First-principles data

SbBa3N (space group P63/mmc, no. 194) (using the LiBa3N cell parameters) was studied in optB88-vdW, where its calculated direct band gap equals 0.753 eV.